Relaxed structures from a DFT study of an ordered monolayer of the thiol C8H18S (R-SH → RS* + H*, R = octyl, H* on a surface anion) on bare rutile TiO2(110)

They can include metastable forms, forms that only their symmetry keeps from distorting, and reference structures, such as a clean host or a free molecule. Many lattices were held, and may come from another functional. Learned potentials proposed many of the starting structures, and made any amorphous part.

A slab (16 C, 42 H, 39 O, 2 S and 18 Ti atoms), relaxed in rev-vdW-DF2 with the first 27 atoms held:
117
Lattice="7.142 5.2301 0 -3.8299 5.23 0 0 0 42" pbc="T T F"
H -3.136 5.734 1
H -0.756 7.477 1
H 1.625 9.221 1
H -0.01 4.998 1.433
H 2.371 6.741 1.433
O -1.346 6.812 1.391
H 4.751 8.485 1.433
O 1.035 8.555 1.391
O 3.415 10.299 1.391
O -1.915 2.615 2.001
O 0.466 4.358 2.001
O 2.846 6.102 2.001
Ti 0 0 3.27
Ti 2.381 1.743 3.27
O 0.441 1.895 3.27
Ti -0.725 3.487 3.27
Ti 4.761 3.487 3.27
O 2.821 3.639 3.27
O -1.89 5.078 3.27
Ti 1.656 5.23 3.27
O 5.202 5.382 3.27
O 0.491 6.821 3.27
Ti 4.037 6.973 3.27
O 2.871 8.565 3.27
O -1.915 2.615 4.538
O 0.466 4.358 4.538
O 2.846 6.102 4.538
O -3.799 5.246 5.321
O -1.458 6.96 5.312
O 0.948 8.725 5.295
Ti -0.267 7.835 6.413
O 0.907 6.253 6.542
O 3.291 7.998 6.537
Ti 2.187 9.631 6.521
O 0.042 2.46 6.585
O 2.423 4.201 6.571
Ti 0.482 4.357 6.617
O -1.46 4.518 6.565
O 4.79 5.939 6.578
Ti 2.85 6.12 6.602
Ti -1.899 2.617 6.684
Ti -2.651 6.07 6.656
O 0.963 8.674 7.816
O -1.418 6.976 7.896
O 3.321 10.439 7.883
O 2.813 6.163 8.548
O -1.936 2.661 8.566
O 0.456 4.379 8.559
Ti 4.762 3.503 9.587
Ti 2.378 1.771 9.764
Ti -0.666 3.562 9.919
O 2.864 3.67 9.855
O 5.17 5.362 9.869
Ti 3.968 6.933 9.896
O 0.448 1.89 9.954
O -1.878 5.118 9.998
Ti 1.651 5.261 10.001
O 0.48 6.884 10.023
O 2.847 8.596 10.015
Ti 7.13 5.233 10.051
O 0.492 4.341 11.107
O 2.88 6.09 11.11
O 5.256 7.801 11.183
H 5.675 7.137 11.802
H 2.214 8.39 12.32
H 2.958 3.479 12.366
S 6.962 5.413 12.432
S 2.286 2.308 12.503
H 0.633 6.488 12.715
H -1.012 4.664 13.147
C 2.483 9.075 13.141
C -0.214 6.651 13.398
H 4.472 8.325 13.45
H 5.402 4.092 13.712
H 2.891 6.389 13.707
C -0.716 5.334 13.971
C 3.543 8.423 14.034
H 1.279 4.542 14.206
H 0.108 7.327 14.207
H -0.271 2.627 14.548
H -1.619 5.513 14.581
C 3.131 7.047 14.564
C 0.369 4.671 14.819
H 5.141 6.286 14.814
H 3.773 9.098 14.879
H 3.549 4.355 15.147
H 2.205 7.137 15.162
C -0.051 3.318 15.384
C 4.22 6.393 15.419
H 1.95 2.584 15.7
H 0.649 5.346 15.651
H -0.992 3.433 15.954
C 3.812 5.033 15.984
H 0.345 0.66 16.055
C 1.018 2.699 16.283
H 4.487 7.066 16.256
H 1.98 9.469 16.277
H 2.883 5.147 16.572
H 0.312 7.592 16.574
C 0.626 1.347 16.876
C 4.878 4.37 16.859
H 1.257 3.402 17.104
H -1.196 5.807 17.097
C 0.599 8.25 17.416
H -0.285 1.468 17.493
H -2.794 3.874 17.521
H 5.137 5.046 17.696
C -2.101 5.933 17.72
H 2.574 7.363 17.711
H 3.506 3.165 18.004
C -2.502 4.584 18.312
C 1.644 7.54 18.275
H -1.814 6.623 18.534
H 1.273 6.563 18.626
H -1.676 4.128 18.882
H -3.363 4.688 18.992
H 1.904 8.138 19.163
